DFT results

SiC (F4̄3m), 90-degree Shockley partial, Burgers vector 1/6⟨112⟩, line along ⟨110⟩, glide plane (111), core structure: glide set, with the single-period reconstruction, dipole array with cores 15 Å apart by r2SCAN meta-GGA (remark: not checked against measurements) -> min. bond angle (C core) 96 deg, upper limit of the bond-angle range at the C core 134 deg, minimum relative change in atomic Voronoi volume at the C core, relative to bulk -8.4 %, most positive relative deviation of an atom's Voronoi cell volume from its bulk value at the C core 6.5 %
BP (F4̄3m), 90-degree Shockley partial, Burgers vector 1/6⟨112⟩, line along ⟨110⟩, glide plane (111), core structure: glide set, with the single-period reconstruction, dipole array with cores 16 Å apart by r2SCAN meta-GGA (remark: not checked against measurements; the cell has little or no gap, so it may not be converged) -> min. bond angle (B core) 97 deg, upper limit of the bond-angle range at the B core 134 deg
GaP (F4̄3m), interstitial-type Frank partial dislocation, partial with b = 1/3⟨111⟩ bounding a (111) stacking fault, ξ ∥ ⟨110⟩, lowest-energy core of those found, dipole supercell with cores 19 Å apart by r2SCAN meta-GGA (remark: not checked against measurements; the cell has little or no gap, so it may not be converged) -> min. bond angle (Ga core) 85 deg, upper limit of the bond-angle range at the Ga core 136 deg